Computed values

Formula	Symmetry	Method	Formation energy [eV per atom]
OsLaH6	R-3m, no. 166	r2SCAN meta-GGA	-0.31